a-SiO2, surface OH number density = 4.1 per nm², etch step (*O)SiF3 + HF(g) → *OH + SiF4(g) (HF breaking the last Si-O back bond; once the site has reacted with 2 HF), site with one Si atom initially bonded to three F (1.57, 1.57, 1.57 Å) and one O (1.59 Å), 1.45 nm² surface cell / HSE06-D3(BJ)//r²SCAN+rVV10 (remark: r2SCAN+rVV10 missed its lab check on barriers; one patch of a glass that a learned potential made; one site of one small amorphous model; the surface is metastable, as it has a lower form) / intrinsic activation energy (relative to the adsorbed reactant) 1.49 eV / ETS relative to the separated reactants 0.76 eV / reverse barrier from the adsorbed products 0.98 eV
CHC overlayer on Rh(211), lateral cell area: 1.07 nm² / r²SCAN+rVV10//rev-vdW-DF2 (remark: the surface itself rearranges; the slab's lower magnetic state isn't used) / mean energy of formation per adsorbate from CH4(g) and H2(g) at 8.4 per nm² 2.67 eV / mean energy of formation per adsorbate from CH4(g) and H2(g) at 9.4 per nm² 2.81 eV / mean energy of formation per adsorbate from CH4(g) and H2(g) at 11.2 per nm² 3.21 eV